{"compound": "LaNiO2", "space_group": "P4/mmm", "system": "Ga substituting for Ni, 1 in 8", "method": "PBEsol", "density of states within about 0.4 eV of the Fermi energy [states/eV per atom]": 0.217, "degree of spin polarisation around E_F [%]": -17.58, "net magnetic moment of the simulation cell (spin only) [Bohr magnetons]": 1.262, "maximum local spin moment [Bohr magnetons]": 0.733}